First-principles data

half-Heusler YPtBi was studied in PBE0 (remark: doubtful: the k-mesh, or the interpolation on it, may be too coarse), where its computed widest gap near the Fermi level equals 0.612 eV and its computed gap between filled and empty levels equals 0.612 eV.